Simulation summary

formula; system; method; remark; isotropic ⁶⁹Ga hyperfine coupling a [MHz]; axial ⁶⁹Ga hyperfine coupling b (A∥ = a + 2b) [MHz]
α-GaN; substitutional Mn impurity at the Ga site next to an interstitial F atom (Mn_{Ga}–F_{i}), charge +1, spin 1, about Cs symmetry, nucleus: Ga with 4 N at 1.93 to 2.02 Å, 3.23 Å from the atom with the most spin; DD-PBE0 on HSE06 geometries; "may be spin-contaminated; the isotropic part lacks core polarization"; 29.3; 2.21